Ni substituting for one Si atom at a depth of 4.4 Å in Si-terminated tetragonal WSi<sub>2</sub>(112); r2SCAN+rVV10 on rescaled rev-vdW-DF2 geometries (remark: the same calculation in rev-vdW-DF2 missed its lab check on pure metals); substitution energy relative to bulk Si and ferromagnetic bulk Ni 1.57 eV
substitutional Mg at the Si site 0.3 Å below the Ni/Si-terminated NiSi(111) surface, indexed with b < a < c; r2SCAN+rVV10 on rescaled rev-vdW-DF2 geometries (remark: the same calculation in rev-vdW-DF2 missed its lab check on pure metals); E<sub>sub</sub> (Mg replacing Si, solid Mg and Si as references) -0.10 eV; segregation energy relative to the equivalent site 4.9 Å below the surface (negative if this site is favored) -0.80 eV